* Au1 Ca2 I1 O2 (No. 166): v2-sregTM harmonic mean of the directional hole effective masses 0.606 m₀
* ordered AlAs0.25Sb0.75 (No. 38): TASK harmonic mean of the directional hole effective masses 0.246 m₀
* Ca1 H1 N1 Sr1 (No. 160): r²SCAN (remark: doubtful) harmonic mean of the directional hole effective masses 3.574 m₀
* As1 Au2 In1 S4 (No. 1): HLE17 (remark: doubtful) harmonic mean of the directional hole effective masses 1.229 m₀